Calculated properties

When a substitutional Mg dopant next to a substitutional Sn dopant in cubic diamond (carbon) (charge +1, spin 1/2, about Cs symmetry, nucleus: Mg with 9 C at 1.83 to 2.07 Å and 1 Sn at 2.26 Å, part of the defect, 3.71 Å from the atom with the most spin) is calculated with PBEsol on HSE06 geometries, the C_Q(²⁵Mg) is -8.19 MHz and the atomic spin population (Voronoi partitioning) is 0.017 electrons.
When Mg on the Ti site next to an interstitial H atom in rutile (titanium dioxide) (charge 0, spin 1/2, about C1 symmetry, nucleus: Mg with 6 O at 2.02 to 2.09 Å, part of the defect, 2.09 Å from the atom with the most spin) is calculated with hybrid DFT (HSE06) (remark: this charge is never the stable one), the C_Q(²⁵Mg) is 2.64 MHz, the quadrupolar asymmetry parameter η_Q is 0.59, the atomic spin population (Voronoi partitioning) is -0.003 electrons, the s-orbital spin population in the atom's PAW sphere is -0.001 electrons and the atomic p spin population ρ_p (PAW sphere) is -0.001 electrons.
We ran DD-PBE0 on HSE06 geometries on Mg on the Ga site next to an As-site vacancy in zinc-blende gallium arsenide (charge +1, spin 1/2, about C3v symmetry, nucleus: Mg with 3 As at 2.55 to 2.56 Å, part of the defect, 4.09 Å from the atom with the most spin) (remark: this charge is never the stable one; not fully relaxed) and found that its C_Q(²⁵Mg) is 16.5 MHz and its atomic spin population (Voronoi partitioning) is 0.135 electrons.
We ran DD-PBE0 on HSE06 geometries on Mg on the Hf site next to an O-site vacancy in ferroelectric orthorhombic hafnia (charge +1, spin 1/2, on the O site with 3 Hf at a mean 2.10 Å, about C1 symmetry, nucleus: Mg with 6 O at 2.05 to 2.27 Å, part of the defect, 2.24 Å from the atom with the most spin) (remark: this charge is never the stable one; the electron may be partly the host's own) and found that its C_Q(²⁵Mg) is -9.24 MHz and its atomic spin population (Voronoi partitioning) is -0.003 electrons.